Calculated properties

crystal	symmetry	method	K0 [GPa]
V2PdN	P63/mmc	PET-MAD-S 1.6 (machine-learned potential)	223